First-principles data

- monoclinic Hg4 S1 Se4 Te1 Zn2 (Cm), m/n superlattice, m = 2, n = 2: r²SCAN volume 27.5 Å³/atom
- monoclinic In2 S1 Se2 Te1 (Cm), m/n superlattice, m = 1, n = 1: r²SCAN (remark: doubtful) hole mass (harmonic mean over directions) 0.385 m_e
- trigonal Br6 Cs2 Mo1 (P-3m1): MS-PBEl (remark: doubtful: it includes the strain energy of another functional's geometry) energy of formation -1.18 eV/atom
- Nb2SiB (P63/mmc): SCAN reflectance at 589 nm 49.11 %, refractive index at 589 nm 3.976, extinction coefficient at 589 nm 2.547, refractive index at 193 nm 1.907, extinction coefficient at 193 nm 2.463
- Ru2BC (P-6m2), 1 + 1 superlattice: r²SCAN energy of formation 0.05 eV/atom
- monoclinic Cu1 F1 S1 (C2/m): HSE06+D3(BJ) (remark: doubtful: it relaxed to a cell whose proportions differ from the given one's by over 8%) energy of formation -0.70 eV/atom
- orthorhombic Ge3 Mo1 Si1 W1 (Amm2), m/n superlattice, m = 1, n = 1: HSE06 bulk modulus 204 GPa
- YbPdPtPb (P4/mmm), 3 + 3 superlattice: PBEsol (remark: doubtful: two programs disagree under PBEsol) density of states within about 0.4 eV of the Fermi level 0.493 states/eV per atom
- monoclinic Ag1 Co2 Rh2 Ru1 (Pm), m/n superlattice, m = 2, n = 2: LDA calculated band gap 0.00 eV
- orthorhombic Al3 Ni1 Ru1 (Cmmm), m/n superlattice, m = 1, n = 1: PBEsol energy of formation -0.57 eV/atom
- monoclinic Ca2 Mg4 S3 Se3 (P2/m), m/n superlattice, m = 1, n = 1: HSE06 hole mass (harmonic mean over directions) 0.447 m_e
- monoclinic Au1 Pb2 Pd1 Y4 (Pm), m/n superlattice, m = 1, n = 1: r²SCAN mean distance from Pd to its 9 nearest neighbours 3.080 Å, mean distance from Au to its 9 nearest neighbours 3.129 Å
- tetragonal Cl5 K2 Ti1 (P4/mmm): PBEsol energy of formation -1.85 eV/atom
- orthorhombic Ge1 S4 Sc6 Si1 (Pmmm), m/n superlattice, m = 1, n = 1: HSE06 density of states within about 0.4 eV of the Fermi level 0.247 states/eV per atom
- Ni (Fm-3m): PBEsol+SOC calculated band gap 0.00 eV; vs experimental value: band gap 0 eV (a metal, no gap)
- monoclinic C3 Nb2 W2 (C2/m): r²SCAN volume 11.9 Å³/atom
- orthorhombic Co2 Mo1 Pt4 W1 (Amm2), m/n superlattice, m = 1, n = 1: optB88-vdW net moment 0.10 μB/atom
- trigonal C1 Hf3 N1 Zr3 (P312), m/n superlattice, m = 2, n = 2: PBEsol energy of formation -0.74 eV/atom
- hexagonal Ge1 Si1 Y1 (P6/mmm), m/n superlattice, m = 3, n = 3: r2SCAN+D3(BJ)+SOC calculated band gap 0.00 eV
- orthorhombic Al1 Ga1 S2 Te1 (Imm2), m/n superlattice, m = 1, n = 1: HSE06 onset of strong absorption (10 per μm) 3.605 eV, reflectance at 589 nm 18.04 %, refractive index at 589 nm 2.477, extinction coefficient at 589 nm 0.000, refractive index at 193 nm 2.603, extinction coefficient at 193 nm 1.834
- H2 S2 Sr1, free-standing 2D crystal, 180°-twisted bilayer, H-on-H stacking: LDA binding energy of the two layers 0.043 J/m²
- hexagonal Co1 Ge1 Mn1 (P6_3/mmc): LDA energy of formation -0.20 eV/atom
- orthorhombic Au1 Pt4 Ru1 (Amm2): HSE06 (remark: doubtful: it includes the strain energy of another functional's geometry) energy of formation 0.15 eV/atom
- BaGa3Al (I4mm): MACE-MPA-0 (machine-learned potential) volume 23.3 Å³/atom
- tetragonal Pb2 S1 Se1 (P4/mmm), m/n superlattice, m = 1, n = 1: r2SCAN+rVV10 shear modulus (Hill average) 31.65 GPa, Young's modulus (Hill average) 80.17 GPa, Poisson's ratio (Hill average) 0.267, longitudinal speed of sound in a polycrystal 3.549 km/s, transverse speed of sound in a polycrystal 2.002 km/s, elastic Debye temperature 219.3 K
- tetragonal Ag2 Rh1 Ru1 W4 (P4/mmm), m/n superlattice, m = 1, n = 1: SCAN density of states within about 0.4 eV of the Fermi level 0.700 states/eV per atom
- D022 VPd3 (I4/mmm): RPA@PBEsol (remark: doubtful: it includes the strain energy of another functional's geometry) energy of formation -0.31 eV/atom
- KBaP (F-43m): AFQMC bulk modulus 26 GPa
- LaYCd6 (P4/mmm), 1 + 1 superlattice: PET-OMAD-S (machine-learned potential) volume 23.3 Å³/atom
- monoclinic Ca2 Cd1 P2 Zn1 (P2/m), m/n superlattice, m = 2, n = 2: HSE06 density 3.854 g/cm³, mean distance to the nearest neighbour 2.670 Å, lattice constant a 6.806 Å, lattice constant b 4.138 Å, lattice constant c 9.979 Å, β of the conventional cell 101.2 °
- BaSrMg2O8 (C2), 1 + 1 superlattice: LDA hole mass (harmonic mean over directions) 2.071 m_e
- monoclinic Al1 In1 N1 Ti2 (P2/c), m/n superlattice, m = 2, n = 2: mBEEF calculated band gap 0.00 eV